Ir(111), with a quarter layer of O in fcc hollows (2×2), surface Ir atom (bonded to 9 Ir, and to F of the adsorbate; 1.2 Å below the adsorbate-free surface's top heavy atom) beside reacted hexafluorobutadiene (split into F (on Ir) and C4F5 (on Ir and O)), coverage 0.98 per nm² by PBEsol ΔSCF on r²SCAN+rVV10 geometries (remark: its lab check passed, but had no case like this; other products may be lower) -> core-level Ir 4f7/2 binding energy (from the Fermi level, calibrated to one measured line) 60.80 eV, core-level Ir 4f7/2 binding-energy shift (relative to the substrate's own line) -0.01 eV